Simulation summary

- orthorhombic As1 O4 Sc1 (space group Cmcm), (112)-oriented surface, O termination above O, from the bulk band edges: HSE ionization potential 8.58 eV
- rhombohedral Ca1 O6 Rh1 Sr3 (space group R-3c), (11-20)-oriented surface, 2 Sr termination above 2 O, from the bulk band edges: r²SCAN ionization potential 2.86 eV
- vacancy-ordered double perovskite Rb2PtI6, (110)-oriented surface, 2 I termination above Rb2PtI2, from the bulk band edges: HSE ionization potential 6.35 eV
- MgCd2ZnSe4 (space group I-4), (110) surface, ending in CdZnSe2 over Se, from the bulk band edges: HSE ionization potential 6.55 eV
- orthorhombic Ga2 In1 N3 (space group Cmc2_1), (310)-oriented surface, InGa2N2 termination above N, from the bulk band edges: HSE ionization potential 6.09 eV
- orthorhombic Ge1 O4 Ti1 (space group Cmmm), (010)-oriented surface, O termination above TiGeO2, from the bulk band edges: HSE ionization potential 9.05 eV
- monoclinic Ba1 F5 Pd1 (space group C2/c), (10-2)-oriented surface, 2 F termination above BaPdF, from the bulk band edges: HSE ionization potential 7.38 eV
- LaTaON2 (space group Fmmm), (001) surface, ending in LaN over TaON, from the bulk band edges: HSE ionization potential 3.10 eV